DFT results

## Pt$_{8}$Cr$_{2}$Nb (space group Immm)
r²SCAN results
mean Bader charge (Nb): 1.74 e
mean Bader charge (Cr): 1.16 e
mean Bader charge (Pt): -0.51 e

## Sn$_{2}$ZrSe$_{4}$ (space group Pbam)
r2SCAN+rVV10 results
distance to the next valence band: 0.10 eV

## Ga$_{4}$Pr$_{9}$ (space group I4/m)
r²SCAN results
plasma frequency: 1.89 eV
rms Fermi velocity: 2.29 ×10⁵ m/s
resistivity times mean free path: 33.9 ×10⁻¹⁶ Ω m²
lowest plasma frequency: 1.60 eV
highest plasma frequency: 2.02 eV
resistivity times mean free path along best axis: 30.7 ×10⁻¹⁶ Ω m²

## C$_{12}$H$_{32}$O$_{22}$Yb$_{2}$ (space group P$\bar{1}$)
HSE results
calculated band gap: 4.90 eV

## MgAg$_{2}$F$_{8}$ (space group P2$_{1}$/c)
r²SCAN results
mean Bader charge (Ag): 1.57 e
mean Bader charge (Mg): 1.80 e
mean Bader charge (F): -0.62 e

## CaPb2As2 (space group R-3m)
r2SCAN+rVV10 results
mean Bader charge (Ca): 1.43 e
mean Bader charge (Pb): 0.49 e
mean Bader charge (As): -1.20 e

## Ba$_{2}$As$_{2}$Se$_{5}$ (space group Ima2)
r2SCAN+rVV10 results
mean Bader basin volume (Ba): 29.5 Å³
mean Bader basin volume (As): 22.7 Å³
mean Bader basin volume (Se): 34.5 Å³

## C9H12LiNO3 (space group No. 2)
r2SCAN+rVV10 shifted to the HSE06 gap results
onset of direct absorption at 1 per μm: 4.87 eV
calculated onset above band gap: 0.10 eV
onset of direct absorption at 10 per μm: 5.04 eV
direct absorption at 589 nm: 0.00 per μm
efficiency of an ideal solar cell 0.5 μm thick by direct absorption: 0.0 %

## C$_{10}$H$_{6}$Cl$_{6}$CoN$_{2}$ (space group P$\bar{4}$b2)
r2SCAN+rVV10 results
mean Bader basin volume (Co): 10.1 Å³
mean Bader basin volume (C): 9.3 Å³
mean Bader basin volume (N): 12.3 Å³
mean Bader basin volume (H): 5.3 Å³
mean Bader basin volume (Cl): 28.6 Å³

## V$_{2}$ZrMgO$_{6}$ (space group P1)
r2SCAN+U results
shear modulus: 85.0 GPa
Young's modulus: 221 GPa
Poisson ratio: 0.30
density: 4.82 g/cm³
hydrostatic bulk modulus: 185 GPa
universal anisotropy index: 0.08

## Cu$_{6}$La$_{2}$CaBa$_{3}$O$_{13}$ (space group Cm)
r2SCAN shifted to the HSE06 gap results
refractive index at long wavelengths: 2.37
electronic permittivity: 5.62
refractive index at 589 nm: 2.67
birefringence at long wavelengths: 0.462
birefringence at 589 nm: 0.755
onset of direct absorption at 1 per μm: 2.66 eV

## Cu$_{3}$FeCmTi$_{3}$O$_{12}$ (space group R$\bar{3}$)
r2SCAN+U results
other spins edge below the valence band top: 0.01 eV
other spins edge above the conduction band bottom: 0.47 eV

## PdTlKBr$_{4}$ (space group Pmmm)
r2SCAN+rVV10 results
nearest neighbours (Pd–Br): 2.45 Å
nearest neighbours (K–Br): 3.35 Å
nearest neighbours (Tl–Br): 3.38 Å

## CdBaSbH (space group P4/nmm)
r2SCAN+SOC results
r2SCAN gap with the coupling: 0.00 eV

## PdNi$_{2}$Sc$_{5}$ (space group I4/mcm)
r²SCAN results
calculated band gap: 0.00 eV

## Ba$_{4}$AsI$_{2}$Cl (space group P2/m)
r2SCAN+rVV10 results
volume: 38.2 Å³/atom

## CuSb$_{3}$P$_{6}$O$_{24}$ (space group R3)
r²SCAN results
mean Bader charge (Cu): 1.67 e
mean Bader charge (Sb): 3.30 e
mean Bader charge (P): 3.91 e
mean Bader charge (O): -1.46 e

## MnSc$_{2}$Ge$_{2}$ (space group P4/mbm)
r²SCAN results
elastic constant (C11): 155 GPa
elastic constant (C12): 36.0 GPa
elastic constant (C13): 63.6 GPa
elastic constant (C33): 176 GPa
elastic constant (C44): 86.7 GPa
elastic constant (C66): 78.2 GPa

## Y2Fe3Ir (space group P63/mmc)
r²SCAN results
permittivity at 633 nm (ε1): -3.5
permittivity at 633 nm (ε2): 19

## ZnRu$_{5}$W$_{2}$B$_{2}$ (space group P4/mbm)
r²SCAN results
absorption of a small sphere in water (400 to 700 nm): 8.7 μm²/μm³
absorption of a small sphere in water (700 to 1350 nm): 3.4 μm²/μm³

## cubic NaClO$_{3}$
r²SCAN results
bulk over shear modulus: 1.95
longitudinal sound speed: 4.51 km/s
transverse sound speed: 2.49 km/s
mean sound speed: 2.77 km/s
Debye temperature: 343 K
minimum lattice thermal conductivity: 0.91 W/(m K)
measured: longitudinal speed of sound 4.209 km/s (cubic, 298 K, Hill average of single-crystal constants, resonance), transverse speed of sound 2.337 km/s (cubic, 298 K, Hill average of single-crystal constants, resonance), Debye temperature 319.7 K (cubic, 298 K, from elastic constants, Hill average, from room-temperature elastic constants, resonance)

## ordered K$_{2}$CdSn$_{0.5}$Ge$_{0.5}$ (space group Amm2)
r²SCAN results
mean electron effective mass: 0.54 m_e

## NpBa$_{2}$CsO$_{5}$ (space group Immm)
r2SCAN+U results
electrons per atom (filled shells, Np 5f): 3.6
band centre from the valence band top (filled shells, Np 5f): -1.56 eV
electrons per atom (filled shells, O 2p): 4.9
band centre from the valence band top (filled shells, O 2p): -2.65 eV

## Ag$_{3}$Tb$_{2}$CsTe$_{5}$ (space group Cmcm)
r2SCAN+rVV10 results
nearest neighbours (Ag–Te): 2.76 Å
nearest neighbours (Tb–Te): 3.07 Å
nearest neighbours (Cs–Te): 3.78 Å

## HfTi4In (space group Cmmm)
r²SCAN results
electrons per atom (filled shells, Hf 5d): 3.2
band centre from the Fermi level (filled shells, Hf 5d): -1.58 eV
electrons per atom (filled shells, Ti 3d): 2.9
band centre from the Fermi level (filled shells, Ti 3d): -1.23 eV
electrons per atom (filled shells, In 5s): 1.1
band centre from the Fermi level (filled shells, In 5s): -6.39 eV

## KNaV$_{4}$O$_{9}$·2H$_{2}$O (space group C2/c)
r2SCAN+U results
gap slope with pressure: -9.9 meV/GPa
calculated gap slope with log volume: 0.43 eV
calculated least direct gap slope with log volume: 0.41 eV
log moment slope with log volume: 0.14
hydrostatic bulk modulus: 43.0 GPa

## HfCuNaS$_{3}$ (space group P2$_{1}$/m)
r²SCAN results
electrons per atom (filled shells, Cu 3d): 9.7
band centre from the valence band top (filled shells, Cu 3d): -2.55 eV
electrons per atom (filled shells, Hf 5d): 2.7
electrons per atom (filled shells, S 3p): 4.8
band centre from the valence band top (filled shells, S 3p): -3.55 eV

## 51R-SiC (space group R3m)
GW (G₀W₀@r2SCAN) results
calculated least direct gap: 4.47 eV
quasiparticle weight at valence top: 0.80
quasiparticle weight at conduction bottom: 0.83
measured: SiC (cubic, F-43m): smallest direct gap 6.0 eV (300 K)

## NiLa$_{2}$Ge$_{3}$ (space group Fmmm)
r²SCAN results
resistivity times mean free path along worst axis: 30.8 ×10⁻¹⁶ Ω m²

## ZnTi$_{4}$N$_{2}$ (space group Cmcm)
r²SCAN results
shear modulus: 124 GPa
Young's modulus: 306 GPa
Poisson ratio: 0.24
density: 5.51 g/cm³
hydrostatic bulk modulus: 193 GPa
universal anisotropy index: 0.19

## La$_{4}$SiSe$_{2}$S (space group P2/m)
r2SCAN+rVV10 results
electrons per atom (filled shells, La 5d): 2.0
electrons per atom (filled shells, La 4f): 0.2
band centre from the Fermi level (filled shells, La 4f): -2.21 eV
electrons per atom (filled shells, Si 3p): 3.0
band centre from the Fermi level (filled shells, Si 3p): -1.47 eV
electrons per atom (filled shells, Se 4p): 4.5

## La$_{4}$CaSi$_{3}$O$_{13}$ (space group P6$_{3}$)
HSE results
calculated least direct gap: 6.49 eV
calculated band gap with spin-orbit coupling: 6.48 eV